First-principles data

compound & symmetry & case & method & E$_{vac}$ − E$_{VBM}$ [eV] \\
\hline
LiB2C5N & Pnma & (001) surface & r²SCAN & 4.8 \\